Calculated properties

interstitial H impurity at the asymmetric Σ75 grain boundary (3 -4 0)/(2 -11 10) of bcc Mo, misorientation angle 52.2°, site ranked 107 of 210 from the most stable by a learned potential, 0.67 solute atoms per nm² by r²SCAN + Landauer transport (remark: this method missed its lab check on pure metals' clean boundaries) => specific resistance added to the clean boundary's 0.013 fΩ m², specific resistance 0.957 fΩ m², mean electron reflection probability (incident from the (3 -4 0) grain) 53.4 %, mean electron reflection probability (incident from the (2 -11 10) grain) 52.6 %, Landauer conductance per area 0.5536 ×10¹⁵ S/m²
C at the Σ75 (3 -4 0)/(2 -11 10) 52.2° asymmetric GB in CsCl-type NiAl, lowest arrangement found, 4.88 solute atoms per nm² by r²SCAN + Landauer transport (remark: this method missed its lab check on pure metals' clean boundaries; the solute changed the boundary's structure; a lower structure may exist; may not be converged) => specific resistance added to the clean boundary's 0.26 fΩ m², specific resistance 0.983 fΩ m², mean electron reflection probability (incident from the (3 -4 0) grain) 50.1 %, mean electron reflection probability (incident from the (2 -11 10) grain) 50.5 %, Landauer conductance per area 0.5120 ×10¹⁵ S/m²
Si at the Σ11 (113)[1-10] symmetric tilt grain boundary in fcc Cu, substituting for Cu, 1.18 solute atoms per nm² by PBEsol + Landauer transport (remark: the same calculation in r2SCAN missed its lab check on pure metals' clean boundaries; may not be converged) => specific resistance added to the clean boundary's 0.0529 fΩ m², specific resistance 0.118 fΩ m², mean electron reflection probability 11.8 %, Landauer conductance per area 1.002 ×10¹⁵ S/m²
interstitial O at the Σ3 (111)[1-10] symmetric tilt grain boundary in CsCl-type RuAl, 1.62 solute atoms per nm² by LAK + Landauer transport (remark: the same calculation in r2SCAN missed its lab check on pure metals' clean boundaries; may not be converged) => specific resistance added to the clean boundary's -0.29 fΩ m², specific resistance 1.23 fΩ m², mean electron reflection probability 63.1 %, Landauer conductance per area 0.5110 ×10¹⁵ S/m²